DFT results

tetragonal ordered Sn0.1Ge0.3Si0.6 (space group I-4m2, No. 119), -3% strain along [110], no Poisson relaxation by GGA-PBEsol => energy difference ΔE with respect to the unstrained lattice 8.308 meV/atom, uniaxial tensile stress (negative in compression) -4.065 GPa